Computed values

When the reaction H* + H* → H2(g) (recombinative desorption) at two top atoms that surface each other across a trough (Si-H and Si-H) on H-covered Si(110) (1.25 nm² simulation cell) is calculated with transition-state theory on HSE06-D3(BJ)//r2SCAN+rVV10 (remark: r2SCAN+rVV10 missed its lab check on barriers), the log10 of the rate coefficient for crossing the barrier, in s⁻¹, at 400 °C is -2.8, the log10 of the rate coefficient for crossing the barrier, in s⁻¹, at 600 °C is 1.2, the log10 of the rate coefficient for crossing the barrier, in s⁻¹, at 800 °C is 3.7 and the log10 of the rate coefficient for crossing the barrier, in s⁻¹, at 1000 °C is 5.5.

When the reaction O-H* + Si(nPr)Cl3 → O-Si(nPr)Cl2* + HCl (first ligand exchange) on α-cristobalite SiO<sub>2</sub>(101) surface with a single-silanol density of 4.9 nm⁻² (1.63 nm² simulation cell) is calculated with transition-state theory on ωB97M-V//r2SCAN+rVV10 (remark: r2SCAN+rVV10 missed its lab check on barriers; a higher saddle may lie on the way), the lg(k/s⁻¹), adsorbed state → TS, at 300 °C is 3.9 and the lg(k/s⁻¹), adsorbed state → TS, at 400 °C is 5.0.

When the reaction H* + H* → H2(g) (recombinative desorption) at two neighbouring atoms of a step's edge (Ge-H and Ge-H) on hydrogen-passivated silicon (001) 2×1 surface having SB steps without rebonded edge atoms (4.73 nm² simulation cell) is calculated with transition-state theory on HSE06-D3(BJ)//r2SCAN+rVV10 (remark: r2SCAN+rVV10 missed its lab check on barriers; a spin crossing wasn't calculated; a state with two lone dangling bonds may have a lower, spin-polarized form), the log10 of the rate coefficient for crossing the barrier, in s⁻¹, at 400 °C is -0.6, the log10 of the rate coefficient for crossing the barrier, in s⁻¹, at 600 °C is 2.7, the log10 of the rate coefficient for crossing the barrier, in s⁻¹, at 800 °C is 4.8 and the log10 of the rate coefficient for crossing the barrier, in s⁻¹, at 1000 °C is 6.3.